At the rev-vdW-DF2 level, AlCl3 adsorbed on Al-terminated γ-TiAl(110) shows a shortest Al–Ti bond length between adsorbate and surface of 2.74 Å, a shortest bond from adsorbate Al to surface Al of 2.86 Å, a shortest Cl–Al bond length between adsorbate and surface of 2.36 Å and a max. Al-Cl bond length (adsorbate) of 2.36 Å.